With GGA-PBE, we obtain for Sn2SSe [Pmm2] a formation energy per atom of -0.41 eV atom⁻¹.
With r²SCAN, we obtain for Cs6O2BrI [P4/mmm] (remark: doubtful: it includes the strain energy of another functional's geometry) a formation energy per atom of -1.46 eV atom⁻¹.
With GGA-PBE, we obtain for intermetallic Fe15Co [Pm-3m] a total magnetic moment per atom of 2.18 μB per atom.
With PBE+D3, we obtain for ordered GaTe0.25Se0.25S0.5 [P3m1] a harmonic average of the effective mass of holes over crystal directions of 0.247 mₑ.